{"compound": "unpassivated clean GaSb(110) surface", "system": "reaction GaCl(g) → GaCl* (adsorption of a growth species), in-plane supercell area 1.58 nm²", "method": "ωB97M-V//r2SCAN+rVV10", "remark": "not checked against measurements", "adsorption energy (negative if bound) [eV]": -1.07}